Simulation summary

Within r²SCAN on r²SCAN+rVV10 geometries, a B atom (bonded to 3 Cl, and to Ru of the surface) of intact adsorbed BCl3 on Ru(0001) surface with a 1/4 ML p(2×2) oxygen adlayer in hcp hollow sites (coverage 0.99 × 10¹⁴ cm⁻²) (remark: at best metastable, as a reacted form is lower) is found to have a Bader charge of B (ground state) of 1.44 e, a Bader charge of B (with the core hole, counting its charge) of 0.26 e and an adsorbate's gain of Bader electrons with the core hole (which overstates the charge transfer) of 0.98.
Within optB88-vdW//r²SCAN+rVV10, the reaction O-H* + HfCpCl3 → O-HfCl3* + CpH (HfCpCl3 = trichloro(cyclopentadienyl)hafnium) on a-Al$_{2}$O$_{3}$ with an OH site density of 7.2 sites/nm² (surface cell area 1.11 nm²) (remark: not checked against measurements; one patch of a glass that a learned potential made; other bonds change too; the slab has a lower form) is found to have a reaction energy (from the separated reactants to the adsorbed products) of -1.10 eV, a reaction energy (from the separated reactants to the separated products) of -0.63 eV and a desorption energy of the gaseous product of 0.47 eV.
initially bare TiN(100) with 2.8 N per 100 Å² replaced by O (0.71 nm² supercell) was studied in r²SCAN+rVV10 (remark: from a provisional projection), where its mean ICOHP of the intact back bonds to N before the modification (surface Ti bonded to 1 O of the added atoms) equals -3.38 eV and its mean ICOHP of the intact back bonds to N after the modification (surface Ti bonded to 1 O of the added atoms) equals -3.52 eV.
Within HSE06-D3//r²SCAN+rVV10, GaEt3 adsorbed on hydroxylated bixbyite Y2O3(111), with 3.1 bridging OH per nm² (coverage 0.52 × 10¹⁴ cm⁻², molecular state) (remark: not checked against measurements) is found to have an adsorption energy (negative if bound) of -2.25 eV.
Within r²SCAN molecular dynamics, the recoil ejection of W from the surface of initially clean W(110) surface with H at a coverage of 14.2 × 10¹⁴ cm⁻² (kick along the outward normal to the W atom, which has 10 W-W and 3 W-H bonds to the surface and lies 1.10 Å below the highest atom, 0.85 nm² cell at 0 K) (remark: this method missed its lab check on differences between elements' cohesive energies; the free atom's calculated spin isn't the real one's; it probably has to squeeze past another atom; from the kinematics of one elastic head-on hit from behind, so not a sputtering threshold) is found to have a minimum He ion energy to give the threshold recoil of 133 eV, a minimum Ne ion energy to give the threshold recoil of 31.1 eV, a minimum Ar ion energy to give the threshold recoil of 18.9 eV, a minimum Kr ion energy to give the threshold recoil of 12.9 eV, a minimum Xe ion energy to give the threshold recoil of 11.4 eV and a minimum electron energy to give the threshold recoil of 590 keV.
Within r²SCAN+rVV10, a C atom (bonded to 3 H and Ga) of intact adsorbed GaMe3 on clean (001)-oriented C54 TiSi$_{2}$ surface (coverage 0.64 × 10¹⁴ cm⁻²) (remark: the thin slab distorts; the surface is metastable, as it has a lower form; at best metastable, as a reacted form is lower) is found to have a bond length C-H of 1.09 Å, a bond length C-Ga of 1.99 Å and a height above the adsorbate-free surface's top heavy atom of 3.2 Å.
Within DLPNO-CCSD(T)/CBS//B3LYP-D4 plus ωB97M-V/SMD solvation, Si–O cleavage by HF at SiF$_{2}$-O in the SiF$_{2}$O(SiH$_{2}$O) ring (strained-SiO$_{2}$ cluster model, aqueous) (second alternative to the lowest reaction path found, via an associative mechanism, 3 extra explicit waters, c(etchant) = 1 mol/L) (remark: this method missed its lab check; rough, as a constrained structure stands in for a saddle) is found to have a Gibbs energy barrier at 25 °C (largest rise from the reactants or any minimum reached first) of 40.1 kJ/mol.
dissociative electron attachment to gas-phase SbH$_{2}$(SiH$_{3}$) producing SbH$_{2}$⁻ and SiH$_{3}$ was studied in PBE0-D3(BJ)//ωB97X-D3(BJ) (remark: not checked against measurements), where its thermochemical threshold energy at 0 K equals 1.14 eV.